DFT results

BeGeN₂ [#92] was studied in r²SCAN, where its magnetic moment equals 0.0 μB/atom.

SrHo5IO12 [P1] was studied in PBE (remark: 4f moments left out), where its magnetic moment equals 0.0 μB/atom.

ScRuP [#189] was studied in r²SCAN, where its magnetic moment equals 0.0 μB/atom.

BaSr₂MgSi₂O₈ [#164] was studied in r²SCAN, where its magnetic moment equals 0.0 μB/atom.